DFT results

| crystal | space group | case | method | result |
|---|---|---|---|---|
| thortveitite-type scandium pyrosilicate | - | Ru incorporated on the Sc sublattice (RuSc), substitution level 1/8 | r²SCAN+rVV10 | calculated HOMO-LUMO gap 0.792 eV |
| Sn₈Bi₂As₃P | Pm | - | PBEsol | volume 26.1 Å^3/atom |